Simulation summary

AM05 run on AgGa6Sn (space group P4/mmm), neutral missing Sn atom (v_Sn), 32-atom cell, from the pure elements (remark: doubtful: it includes the strain energy of another functional's geometry) finished: energy of formation = 0.69 eV
DFT (PBEsol) run on PdGaF6(010) surface (space group P-1), 11.2 Å film finished: specific surface energy = 0.37 J/m²
PBEsol+DMFT run on diiron silicide (space group P-3m1) finished: long-time d-shell moment in the paramagnet (maximum over sites) = 2.298 μ_B, largest instantaneous d-electron local moment = 2.570 μ_B
r2SCAN+SOC run on Pt5SiBi (space group P4/mmm), neutral Pt-on-Bi antisite (Pt_Bi), 28-atom cell (remark: doubtful: the average over energy may be far from the value at the Fermi level itself, and can even change the other way) finished: N(E) within ~0.4 eV of EF = 0.465 states/eV per atom
SevenNet-l3i5 (machine-learned potential) run on HfTiNi2GaBi (space group Fdd2) finished: VRH shear modulus G = 29.75 GPa, Young's modulus (Voigt–Reuss–Hill average) = 82.20 GPa, highest phonon frequency at q = 0 for the cell used in the calculation = 251.5 1/cm, mixing energy relative to Hf2Ni2GaBi and Ti2Ni2GaBi in the I-42d structure = 12.53 meV atom⁻¹, Poisson's ratio (Voigt–Reuss–Hill average) = 0.381, longitudinal sound velocity vl (polycrystalline) = 4.050 km/s
BEEF-vdW run on NbW3S7Te (space group P3m1), neutral S vacancy (site 1 of 7), 36-atom cell, from the pure elements (remark: doubtful: it includes the strain energy of another functional's geometry) finished: energy of formation = 3.27 eV
HSEsol run on ordered In0.4Ga0.6As0.2Sb0.8 (space group Cm), neutral Sb-on-Ga antisite (Sb_Ga) (site 2 of 3), 30-atom cell (remark: doubtful) finished: total magnetization of the cell = 0.500 μ_B, highest spin moment of any atom = 0.041 μ_B
TM run on YPo(001) surface (space group Fm-3m), 12.5 Å film finished: theoretical band gap Eg = 0.00 eV